{"compound": "Pd9AgBi2", "space_group": "P4/mmm", "system": "under 4 GPa", "method": "DFT (PBEsol)", "DOS within ~0.4 eV of E_F [states/eV per atom]": 0.630}
{"compound": "digallium pentatelluride (Ga2Te5)", "space_group": "Cmc21", "method": "PET-MAD-S 1.6+D3(BJ) (machine-learned potential)", "bulk modulus B [GPa]": 20}